DFT results

Compound, Symmetry, Case, Functional, Remark, Result
"4H-SiC(0001), with one OH on each top Si atom", -, "band of the rock of CH3 bonded to Si (mixed with the antisymmetric Si-C stretch of CH3 bonded to Si; the 2nd highest in wavenumber of 3 such; 2 modes per cell) at the reacting site after the step O-H* + SiMe3(NMe2) → O-SiMe3* + HNMe2, 1.0 nm² cell", rev-vdW-DF2, an idealized termination; the product may have lower forms, harmonic wavenumber (intensity-weighted mean) 752 cm-1
IrSi, Pnma, "free-standing 0.62 nm diameter [100] nanowire, 12 atoms per repeat, as Ir6Si6", PBEsol on rescaled r²SCAN geometries, not checked against measurements, excess energy over the bulk crystal (0 K) 1.375 eV/atom; excess energy per nominal surface area (0 K) 2.44 J/m²